First-principles data

Task: estimate the DFT-r2SCAN result for Ba3Pd2Ag7 (R-3m).
Answer: mean atoms-in-molecules (AIM) charge on Ba 1.17 e, mean atoms-in-molecules (AIM) charge on Pd -0.43 e and mean atoms-in-molecules (AIM) charge on Ag -0.38 e

Task: estimate the DFT-r2SCAN result for LiY3Rh2 (P-3m1).
Answer: volume-specific absorption cross-section σ_abs/V of a small sphere in H₂O (400–700 nm) 22 μm²/μm³ and volume-specific absorption cross-section σ_abs/V of a small sphere in H₂O (700–1350 nm) 7.0 μm²/μm³

Task: estimate the DFT-HSE06 result for Y6RuO12 (R-3).
Answer: mh* in the heaviest direction 3.7 m_e, hole density-of-states effective mass 3.7 m_e and effective density of states in the valence band at 300 K 1.8e+20 cm⁻³

Q: What does DFT-r2SCAN give for Zr3Pd2PtIn3 (P-62m)?
A: The ε2 at 0.5 eV excluding the intraband (Drude) term is 17, the ε2 at 0.75 eV excluding the intraband (Drude) term is 28, the ε2 at 1 eV excluding the intraband (Drude) term is 23, the ε2 at 1.25 eV excluding the intraband (Drude) term is 28, the ε2 at 1.5 eV excluding the intraband (Drude) term is 28 and the ε2 at 2 eV excluding the intraband (Drude) term is 27.

Task: estimate the DFT-r2SCAN result for chromium nitride (CrN) (P6_3/mmc).
Answer: ΘCW -1130 K

Q: What does DFT-HSE06 give for Lu6NpO12 (R-3)?
A: The theoretical band gap is 3.74 eV.

Task: estimate the DFT-r2SCAN result for Ti3CO2 (Fddd).
Answer: volume-specific absorption cross-section σ_abs/V of a small sphere in H₂O (400–700 nm) 38 μm²/μm³ and volume-specific absorption cross-section σ_abs/V of a small sphere in H₂O (700–1350 nm) 3.9 μm²/μm³

Q: What does r2SCAN shifted to the HSE06 gap give for Tl2MgSiS4 (I-42m)?
A: The refractive index n (λ → ∞) is 2.55, the high-frequency dielectric constant ε∞ is 6.52, the refractive index at 589 nm is 2.86, the long-wavelength birefringence is 0.133, the birefringence value (Δn) at λ = 589 nm is 0.146 and the E_onset (direct absorption, α = 1/μm) is 2.24 eV.

Q: What does r2SCAN+rVV10 give for Sb(HF2)F4 (C2/m)?
A: The H quadrupolar coupling constant CQ (absolute value) is 0.068 MHz and the max. NQR freq. (H) is 0.055 MHz.

Q: What does DFT-r2SCAN give for bismuth phosphate (BiPO4) (Pmn2_1)?
A: The energy above the hull (EAH) is 29 meV atom⁻¹, the cohesive energy of the solid is 4.90 eV/atom, the D_calc is 6.24 g/cm3 and the E_form (SOC) is -1.967 eV/atom.
As measured, BiPO4 (P21/m) has a density of 6.323 g/cm³. As measured, BiPO4 (monoclinic, P21/c) has a formation enthalpy of -1173 kJ/mol.

Task: estimate the DFT-r2SCAN result for Ca2Pd3AuGa4 (P-4m2).
Answer: ΔHf -0.71 eV/atom

Q: What does r2SCAN+SOC give for K2Li2TiS4 (P4_2/mcm)?
A: The SOC-induced valence-band spin splitting is 0.00 meV, the linear-in-k valence-band spin-splitting parameter is 0.00 eV Å, the energy separation of the spin-split conduction bands is 0.00 meV and the linear spin-splitting coefficient of the conduction band is 0.00 eV Å.

Q: What does r2SCAN+rVV10 give for SrY6OsBr12 (R-3)?
A: The net spin magnetic moment including spin–orbit interaction is 1.86 μB per formula unit.

Q: What does r2SCAN+rVV10 give for PdTcBr6 (C2/m)?
A: The theoretical smallest direct gap is 0.79 eV.

Q: What does r2SCAN+U give for Cu4MnCl6F (F-43m)?
A: The volume-specific absorption cross-section σ_abs/V of a small sphere in H₂O (400–700 nm) is 1.7 μm²/μm³ and the volume-specific absorption cross-section σ_abs/V of a small sphere in H₂O (700–1350 nm) is 1.9 μm²/μm³.

Task: estimate the DFT-r2SCAN result for VPd9Zn2 (P4/mmm).
Answer: atomic volume 14.5 Å^3/atom

Q: What does DFT-r2SCAN give for LaCoGa4 (Pmma)?
A: The optical dielectric constant (real part, 633 nm) is 0.68 and the dielectric loss factor ε″ at 633 nm wavelength is 32.

Task: estimate the DFT-r2SCAN result for NbVAs2 (Pnma).
Answer: DOS at EF 0.12 per eV per atom

Task: estimate the DFT-r2SCAN result for ZrVPd6 (P4/mmm).
Answer: V quadrupolar coupling constant CQ (absolute value) 0.326 MHz and max. NQR freq. (V) 0.070 MHz

Q: What does DFT-r2SCAN give for CuZn (C2/m)?
A: The ρ × λ (worst axis) is 8.14 ×10⁻¹⁶ Ω m².

Task: estimate the DFT-r2SCAN result for YRhGa2 (Cmcm).
Answer: volume-specific absorption cross-section σ_abs/V of a small sphere in H₂O (400–700 nm) 20 μm²/μm³ and volume-specific absorption cross-section σ_abs/V of a small sphere in H₂O (700–1350 nm) 6.6 μm²/μm³

Task: estimate the DFT-r2SCAN result for YZrRh2 (P4/mmm).
Answer: ωp 5.50 eV, root-mean-square Fermi velocity 5.43 ×10⁵ m/s, resistivity–mean free path product (ρλ) 9.46 ×10⁻¹⁶ Ω m², ωp,min 4.61 eV, maximum Drude plasma frequency 5.89 eV and resistivity × MFP along the best axis 8.57 ×10⁻¹⁶ Ω m²

Task: estimate the DFT-r2SCAN result for Zr5AlPb3 (P6_3/mcm).
Answer: absorptive part ε2 of the interband dielectric function averaged from 800 to 2500 nm 27

Q: What does r2SCAN+rVV10 give for Y6Ge2SiTe3 (C2/m)?
A: The absorptive part ε2 of the interband dielectric function averaged from 800 to 2500 nm is 12.

Q: What does DFT-r2SCAN give for Ta3Co3C (Fd-3m)?
A: The local magnetic moment on Ta is -0.03 μ_B.

Task: estimate the DFT-r2SCAN result for Zr3Cu4Zn4 (C2/m).
Answer: bare conduction-electron plasma energy Ep 3.14 eV, smallest principal Drude plasma energy ħω_p 2.63 eV, ħω of the lowest plasmon 14.27 eV, negative of the ratio of the real to the imaginary part of the permittivity at 633 nm 0.16, opaque-surface solar absorptance α_sol 42 % and visible light transmittance of a 10 nm film 28 %

Q: What does DFT-r2SCAN give for Ba2PdZn3Ga4 (P-4m2)?
A: The spectral extent of optical hyperbolicity is 0.00 eV and the absorptive part ε2 of the interband dielectric function averaged from 800 to 2500 nm is 36.

Task: estimate the DFT-HSE06 result for MnFe3Sb2(PO4)6 (P1).
Answer: size of the largest magnetic moment inside any iron atomic sphere 4.10 μ_B, size of the largest magnetic moment inside any manganese atomic sphere 3.30 μ_B and size of the largest magnetic moment inside any oxygen atomic sphere 0.12 μ_B

Q: What does DFT-r2SCAN give for ordered SrPd2Ga1.5Al0.5 (P-4m2)?
A: The volume-specific absorption cross-section σ_abs/V of a small sphere in H₂O (400–700 nm) is 35 μm²/μm³ and the volume-specific absorption cross-section σ_abs/V of a small sphere in H₂O (700–1350 nm) is 3.9 μm²/μm³.

Task: estimate the DFT-r2SCAN result for CrMnAlB2 (Amm2).
Answer: 11 component of the elastic stiffness tensor in Voigt notation 368 GPa, 12 component of the elastic stiffness tensor in Voigt notation 70.1 GPa, 13 component of the elastic stiffness tensor in Voigt notation 87.4 GPa, 22 component of the elastic stiffness tensor in Voigt notation 421 GPa, 23 component of the elastic stiffness tensor in Voigt notation 68.6 GPa and 33 component of the elastic stiffness tensor in Voigt notation 339 GPa

Q: What does r2SCAN+rVV10 give for ordered Ba1.5Sr1.5BiN (P6_3/mmc)?
A: The electron density-of-states effective mass is 0.78 m_e, the conduction band effective density of states Nc at 300 K is 1.7e+19 cm⁻³, the CB1–CB2 separation is 0.00 eV, the mh* is 0.34 m_e, the hole density-of-states effective mass is 0.33 m_e and the effective density of states in the valence band at 300 K is 4.8e+18 cm⁻³.

Q: What does DFT-r2SCAN give for LiNpSeS (R3m)?
A: The ⟨V_Bader⟩(Li) is 4.1 Å^3, the ⟨V_Bader⟩(Np) is 21.3 Å^3, the ⟨V_Bader⟩(Se) is 35.5 Å^3 and the ⟨V_Bader⟩(S) is 32.0 Å^3.